Calculations on Ti4Ru2Ir (P-1) with GAM yield a density of states within about 0.4 eV of the Fermi level of 0.648 states/eV per atom.